| Crystal | Symmetry | System | Functional | Remark | Result |
|---|---|---|---|---|---|
| Ga2AlP3 | Cm | - | MS2 | - | calculated smallest direct gap 2.154 eV |
| tetragonal ordered Mo0.5W0.5O3 | P4mm | +2.4% biaxial strain in the (110) plane, other dimensions held | WC | doubtful: the cells may differ in a second way, such as a distortion that only some of them made, so their differences needn't come from the stated change | mean electron mass 0.47 m_e |